DFT results

monoclinic Ba$_6$TeS$_5$ (C2/m) was studied in HSE06, where its high-frequency dielectric constant ε$_∞$ equals 4.49, its refractive index n equals 2.12, its optical birefringence equals 0.002, its reflectance R (hν < E$_g$) equals 0.129 and its high-frequency polarizability α$_∞$ equals 52.9 Å³ per formula unit.
Sr(NH2)2 (I41/amd) was studied in r2SCAN (remark: has imaginary modes), where its high-frequency dielectric constant ε$_∞$ equals 2.67, its ε$_0$ − ε$_∞$ equals 4.75, its refractive index n equals 1.63, its optical birefringence equals 0.014, its reflectance R (hν < E$_g$) equals 0.058 and its high-frequency polarizability α$_∞$ equals 7.03 Å³ per formula unit.
chalcopyrite zinc silicon diphosphide was studied in r2SCAN, where its high-frequency dielectric constant ε$_∞$ equals 9.49, its ε$_0$ − ε$_∞$ equals 1.74, its refractive index n equals 3.08, its optical birefringence equals 0.016, its reflectance R (hν < E$_g$) equals 0.260 and its high-frequency polarizability α$_∞$ equals 13.3 Å³ per formula unit. Experimentally, it has an electronic permittivity of 9.4 (in the basal plane), a refractive index of 3.06 (at 900 nm, in the basal plane, 300 K) and a size of the birefringence of 0.0065 (at 2066 nm, 77 K).
Within HSE06, dehydrated natrolite (Na$_2$Al$_2$Si$_3$O$_{10}$) (C2) is found to have a high-frequency dielectric constant ε$_∞$ of 2.35, a refractive index n of 1.53, an optical birefringence of 0.010, a reflectance R (hν < E$_g$) of 0.044 and a high-frequency polarizability α$_∞$ of 15.7 Å³ per formula unit.
Within r2SCAN+U and HSE06, monoclinic bismuth vanadium oxide (BiVO$_3$) (P2$_1$/c) is found to have a high-frequency dielectric constant ε$_∞$ of 6.48, a refractive index n of 2.55, an optical birefringence of 0.058, a reflectance R (hν < E$_g$) of 0.190, a high-frequency polarizability α$_∞$ of 9.27 Å³ per formula unit and a highest LO frequency of the IR-active modes of 652 cm^-1.
monoclinic trivanadium heptaoxide (C2/c) was studied in r2SCAN+U and HSE06, where its high-frequency dielectric constant ε$_∞$ equals 4.76, its ε$_0$ − ε$_∞$ equals 10.6, its refractive index n equals 2.18, its optical birefringence equals 0.156, its reflectance R (hν < E$_g$) equals 0.138 and its high-frequency polarizability α$_∞$ equals 16.2 Å³ per formula unit.
monoclinic platinum tin selenide (PtSnSe$_4$) (P2/m) was studied in r2SCAN and r2SCAN+rVV10, where its high-frequency dielectric constant ε$_∞$ equals 13.1, its ε$_0$ − ε$_∞$ equals 4.65, its refractive index n equals 3.62, its optical birefringence equals 0.590, its reflectance R (hν < E$_g$) equals 0.322 and its high-frequency polarizability α$_∞$ equals 27.3 Å³ per formula unit.
rhombohedral strontium calcium oxide (SrCaO$_2$) (R$\bar{3}$m) was studied in r2SCAN, where its high-frequency dielectric constant ε$_∞$ equals 3.54, its ε$_0$ − ε$_∞$ equals 12.3, its refractive index n equals 1.88, its optical birefringence equals 0.000, its reflectance R (hν < E$_g$) equals 0.094 and its high-frequency polarizability α$_∞$ equals 6.75 Å³ per formula unit.